Computed values

When GeAs<sub>2</sub>Se<sub>4</sub> (0001) (R-3m) (terminated by Se over As) is calculated with r2SCAN+rVV10, the outer atoms move out from slab middle (Se) is -0.01 Å.

When Li substituting for Zn (LiZn) in chalcopyrite-type ZnSiP<sub>2</sub> (in the growth regime where the defect forms most readily) is calculated with r2SCAN with HSE06 band edges, the formation energy with Fermi level in mid gap is 0.42 eV.